According to r²SCAN+rVV10, a Ta atom (in Cl4Ta; bonded to 4 Cl, and to 2 O of the surface) of reacted TaCl5 (split into Cl4Ta (on In and O) and Cl (on In)) on bare (111) surface of cubic bixbyite In2O3 (coverage 0.56 per nm²) (remark: other products may be lower) has a min. Ta-Cl bond distance of 2.30 Å, a length of the longest tantalum–chlorine bond of 2.85 Å, a shortest Ta(adsorbate)–O(surface) bond length of 1.77 Å, a longest adsorbate–surface Ta–O bond of 2.05 Å and a height above the topmost non-hydrogen atom of the adsorbate-free surface of 1.5 Å.